Simulation summary

## zinc-blende boron nitride, B_i center, charge +2, spin 1/2, about C3v symmetry, nucleus: B with 4 N at 1.55 to 1.59 Å, 2.48 Å from the atom with the most spin
HSE06 results
remark: this charge is never the stable one
boron-11 quadrupole coupling constant (QCC): -0.43 MHz
electric field gradient asymmetry parameter: 0.00
net unpaired spin inside the atomic Voronoi polyhedron: 0.017 electrons
PAW-sphere s spin population of the atom: 0.003 electrons
spin-up minus spin-down p occupation in the atom's PAW sphere: -0.003 electrons